Simulation summary

r2SCAN-D4//PBE0-D3(BJ) predicts that the gas-phase reaction La(iBu)Cl2 → LaCl2 + iBu (remark: not checked against measurements) has a BDE_298 of 260.1 kJ/mol.